Computed values

HSEsol predicts that germanium-I (111) (H-capped slab of thickness 13.3 Å) has an electron affinity of 3.97 eV.
LDA gives neutral interstitial Cu ($\mathrm{Cu_{i}}$) in chalcopyrite copper gallium diselenide (calculated in a cell of 32 atoms) a largest displacement magnitude among host-lattice atoms of 0.234 Å.